CaMn3Ge (C2) by r²SCAN → maximum local moment m<sub>max</sub> 3.95 μB, magnetisation μ<sub>0M</sub> 0.00 T, modulus of the electron spin polarization P(E<sub>F</sub>) 0.00 %, energy change from FM to the most stable non-FM ordering -149 meV per magnetic atom